When ordered LiBa0.5Ca0.5As (No. 164) is calculated with r2SCAN+SOC, the hole mass (harmonic mean over directions) is 0.231 m_e.

We ran mBJ on AgPbCl3 (Pm) (remark: doubtful) and found that its hole mass (harmonic mean over directions) is 1.957 m_e.

We ran LDA on TlCdAsCl6 (No. 149) and found that its hole mass (harmonic mean over directions) is 1.632 m_e.

We ran PBEsol on ordered ZnSe0.5S0.25Te0.25 (No. 6) and found that its hole mass (harmonic mean over directions) is 0.247 m_e, its shear modulus (Hill average) is 27.70 GPa, its Young's modulus (Hill average) is 72.38 GPa, its highest zone-centre vibration of the computed cell is 291.7 cm⁻¹, its Poisson's ratio (Hill average) is 0.307 and its longitudinal speed of sound in a polycrystal is 4.347 km/s.

When Cs6Br5Cl (No. 189) is calculated with PBEsol (remark: doubtful), the hole mass (harmonic mean over directions) is 1.807 m_e.

When Cs2SbO3F (No. 107) is calculated with PBEsol, the hole mass (harmonic mean over directions) is 1.465 m_e, the shear modulus (Hill average) is 25.37 GPa, the Young's modulus (Hill average) is 62.00 GPa, the elastic constant C11 is 132.8 GPa, the elastic constant C12 is 31.33 GPa and the elastic constant C13 is 19.21 GPa.

When C2ZnN2S2 (No. 14) is calculated with PBEsol+D3(BJ)+U (remark: doubtful), the hole mass (harmonic mean over directions) is 3.004 m_e.

We ran GAM on CdB2PbO6 (No. 148) and found that its hole mass (harmonic mean over directions) is 1.677 m_e.